cubic K3AgCl4 (space group Pm-3m)
functional: DFT (PBEsol)
remark: doubtful: the cell and its end members may not have kept one structure
mixing energy relative to AgCl and KCl in the Fm-3m structure: 66.07 meV per atom